Within r²SCAN, an O atom (bonded to 2 Ga and 1 Zn; 3.65 Å from the defect) at an O vacancy (charge +2; the missing O was bonded to 2 Ga and 1 Zn; nearest metals Zn at 1.9 Å, Ga at 2.1 Å, Ga at 2.7 Å, In at 3.6 Å and Ga at 3.8 Å) in InGaZnO$_4$ with an amorphous structure (remark: such values missed their lab check; a learned potential made the glass; includes a lasting rearrangement of the glass) is found to have a ¹⁷O quadrupolar coupling constant C_Q of 5.07 MHz and an electric-field-gradient (EFG) asymmetry η of 0.41.
Within HSE, a Ga vacancy near the interface of Al2O3 on GaN(0001) (3.4 Å into the GaN from interface 1 (Ga-face (0001) GaN against Al$_2$O$_3$), site bonded to 4 N) (remark: one site in one model; a metastable level; not converged with the cell's size; this method missed its lab check; includes rebonding) is found to have an optical (vertical) defect level for charge -2 → -3, referenced to the valence band edge of GaN of 2.97 eV, a reorganisation energy released in charge state -3 after vertical charge transition from -2 of 1.37 eV, an optical (vertical) defect level for charge -3 → -2, referenced to the valence band edge of GaN of 1.56 eV, a reorganisation energy released in charge state -2 after vertical charge transition from -3 of 0.05 eV and a total mass-weighted displacement, -2/-3 of 6.3 amu^½ Å.
When Mo (Im-3m) is measured, the work function is 4.5 eV (polycrystal, Kelvin probe). Within GGA-PBEsol, the (533) surface of Mo [Im-3m] (unreconstructed, vicinal to (211)) (remark: not checked against measurements) is found to have a workfunction of 4.11 eV.
Within one-shot HSE06 on r²SCAN+rVV10 orbitals and geometries, an unsupported (101) nanosheet comprising 8 cationic layers of orthorhombic Pca21-Hf$_{0.5}$Zr$_{0.5}$O$_2$ (polar axis c, Hf and Zr in alternate planes, at -3% biaxial strain, with 1 × (OH⁻ added on the positive face and H⁺ added on the negative face) per 35 Å² cell) (remark: not checked against measurements; rough, as the bare film leaves this phase) is found to have a reaction energy relative to the bare film per pair of charges added to the surfaces, with uptake of H$_2$O (negative if favorable) of -2.387 eV.
Within ωB97M-V//r²SCAN+rVV10, hexafluorobutadiene adsorbed on amorphous Al2O3 with 7.2 F per nm² (0.90 intact molecules per nm²) (remark: not checked against measurements; one small patch, and a learned potential made the glass; the surface is metastable, as it has a lower form) is found to have an E$_{ad}$ (negative values indicate attraction to the surface) of -0.92 eV.
gaseous WS2 (name: tungsten disulfide) was studied in B2GP-PLYP-D3(BJ)//ωB97X-D3(BJ) (remark: not checked against measurements; a ground state's spin is unsure), where its vertical electron affinity EA_v equals 2.03 eV and its AEA equals 2.29 eV.
Within r²SCAN+rVV10, the band of the umbrella of CH3 bonded to C (mixed with the wag of CH2 bonded to C and N; 3 modes per cell) at the reacting site after the step O-H* + Hf(NEtMe)4 → O-Hf(NEtMe)3* + HNEtMe on amorphous SiO$_2$ slab bearing 4.1 OH per square nanometer of surface (cell area 1.5 nm²) (remark: such values missed their lab check in r2SCAN+rVV10; one small patch, and a learned potential made the glass; the product may have lower forms) is found to have a ν̃_harm of the band's lowest-wavenumber component of 1386 cm-1 and a harmonic vibrational frequency of the band's highest mode of 1402 cm-1.
Li on Al's site in wurtzite AlN [P63mc] (charge -2, no free-carrier scattering, 1e20 defects/cm³) was studied in HSE06 (partly with r²SCAN force constants) + T-matrix and Boltzmann transport (remark: the same calculation in r2SCAN missed its lab check on dopants that give free carriers; the defect's scattering is probably a little low), where its defect contribution to the mean phonon scattering rate at 2 THz equals 0.32 ns⁻¹, its defect contribution to the mean phonon scattering rate at 3 THz equals 1.6 ns⁻¹, its defect contribution to the mean phonon scattering rate at 4 THz equals 5.0 ns⁻¹, its defect contribution to the mean phonon scattering rate at 6 THz equals 25 ns⁻¹, its defect contribution to the mean phonon scattering rate at 8 THz equals 83 ns⁻¹ and its defect contribution to the mean phonon scattering rate at 12 THz equals 70 ns⁻¹.
Within ωB97X-D3(BJ), gaseous InMe(NEtMe) (name: (ethylmethylamido)(methyl)indium) is found to have a vibrational zero-point energy of 3.952 eV.
Within unimolecular rate theory on ωB97M-V//PBE0-D3(BJ), gaseous Ir(CH2CHCH2)(CO)3 (10 Pa in N$_2$ diluent (100 Pa)) (remark: this method missed its lab check on main-group rates) is found to have an upper-limit log10 k$_{tot}$ (k$_{tot}$ in s⁻¹), single-step unimolecular dissociation, all channels, 100 °C of 5.4, an upper-limit log10 k$_{tot}$ (k$_{tot}$ in s⁻¹), single-step unimolecular dissociation, all channels, 200 °C of 6.3, an upper-limit log10 k$_{tot}$ (k$_{tot}$ in s⁻¹), single-step unimolecular dissociation, all channels, 300 °C of 6.6 and an upper-limit log10 k$_{tot}$ (k$_{tot}$ in s⁻¹), single-step unimolecular dissociation, all channels, 400 °C of 6.7.
the gas-phase reaction Zr(OtBu)4 + H2S → Zr(OtBu)3(SH) + tBuOH was studied in ωB97M-V//PBE0-D3(BJ) (remark: not checked against measurements), where its molar enthalpy of reaction, Δ_rH_m, at 298 K equals 39.7 kJ mol⁻¹, its reaction Gibbs free energy at 298 K and 1 bar equals 37 kJ mol⁻¹, its reaction Gibbs free energy at 500 K and 1 bar equals 33 kJ mol⁻¹ and its reaction Gibbs free energy at 700 K and 1 bar equals 28 kJ mol⁻¹.
Within PBE0-D3(BJ), the gas-phase reaction TaH4 → TaH3 + H is found to have a Ta-H bond distance to the departing ligand in the reactant complex of 1.760 angstrom, a sum of Wiberg-Mayer bond orders to the leaving ligand of 0.93, a relaxed bond force constant k$_{relaxed}$ for the bond that dissociates of 204 N/m, a q$_{Bader}$(LG), reactant (LG = leaving group) of -0.49 e and a vertical electronic dissociation energy (unrelaxed fragments) of 318 kJ mol⁻¹.
the gas-phase reaction BMe2(O2CH) → BMe2 + O2CH was studied in PBE0-D3(BJ), where its B-O bond distance to the departing ligand in the reactant complex equals 1.631 angstrom, its sum of Wiberg-Mayer bond orders to the leaving ligand equals 1.19, its q$_{Bader}$(LG), reactant (LG = leaving group) equals -0.79 e and its vertical electronic dissociation energy (unrelaxed fragments) equals 565 kJ mol⁻¹.
vacancy-compensated Dy-doped Pca2₁ Hf$_{0.5}$Zr$_{0.5}$O$_2$, Dy on 18.8% of cation sites and vacancies on 4.69% of O sites (at zero stress, single quasirandom Hf$_{13}$Zr$_{13}$Dy$_6$O$_{61}$ supercell without domain walls, tensor axes: 1 long axis, 3 along P (P = 0 in fluorite)) was studied in GGA-PBEsol (remark: not checked against measurements; the polar phase is strongly distorted; a more distorted form of the stress-free polar phase is lower), where its second-order elastic constant C11 equals 298 GPa, its second-order elastic constant C22 equals 368 GPa, its second-order elastic constant C33 equals 351 GPa, its second-order elastic constant C23 equals 129 GPa, its second-order elastic constant C13 equals 96 GPa and its second-order elastic constant C12 equals 130 GPa.
Within r²SCAN, an O atom (bonded to 4 Zn; 3.92 Å from the defect) at interstitial H (charge -1; as a hydroxyl; nearest metals Zn at 2.2 Å, Zn at 2.3 Å, Zn at 2.4 Å, Zn at 2.6 Å and In at 2.8 Å) in amorphous In-Zn oxide (In:Zn = 1:3) (remark: such values missed their lab check; a learned potential made the glass; it may ionize in a larger cell; metals trap two of the electrons, and in HSE06 such forms are almost never as stable as charge +1) is found to have a ¹⁷O quadrupolar coupling constant C_Q of -2.12 MHz and an electric-field-gradient (EFG) asymmetry η of 0.89.
Within HSE06+rVV10 on r²SCAN+rVV10 geometries, lone Pt adatom on a suspended 1H-MoS$_2$ sheet, one layer thick, strained 6% in biaxial tension, with two nearest S vacancies on opposite surfaces (remark: the same calculation in r2SCAN+rVV10 missed its lab check) is found to have a binding energy at the most stable site, relative to the free atom (positive = bound) of 7.41 eV and a transition-state energy relative to the isolated atom, for passage through the sheet of -7.44 eV.